First-principles data

VOF₃ (Cmcm, orthorhombic)
functional: r²SCAN+D4
calculated least direct gap: 1.12 eV

NaAuO2 (Cmcm)
functional: r²SCAN
calculated least direct gap: 1.98 eV

CsAlSeS (C2/c, monoclinic)
functional: HSE06
calculated least direct gap: 4.11 eV
density: 3.65 g/cm³
energy above competing phases: 9 meV/atom

Hg2WO4 (C2/c)
functional: HSE06
calculated least direct gap: 2.78 eV

BaCdZnP₂ (P3m1, trigonal)
functional: r²SCAN+rVV10
calculated least direct gap: 0.94 eV

KLiGeF6 (P31c)
functional: HSEsol
calculated least direct gap: 8.97 eV
density: 2.94 g/cm³
energy above competing phases: 19 meV/atom

BeTe (P3̄m1, trigonal)
functional: HSE06
calculated least direct gap: 3.38 eV
measured: BeTe (F-43m): smallest direct gap = 4.1 eV (298 K)

K₂NiPdF₆ (P4/mmm, tetragonal)
functional: r²SCAN+U
calculated least direct gap: 1.86 eV

K₂SnSe₃ (P1̄, triclinic)
functional: r²SCAN+rVV10
calculated least direct gap: 2.10 eV

Cs₃La₂Cl₉ (P3̄m1, trigonal)
functional: HSE06
calculated least direct gap: 5.92 eV

AgCu2VSe4 (P-42m)
functional: HSE06
calculated least direct gap: 1.94 eV

15R-SiAlON (Al₄SiO₂N₄) (R3m, rhombohedral)
functional: HSE06
calculated least direct gap: 3.71 eV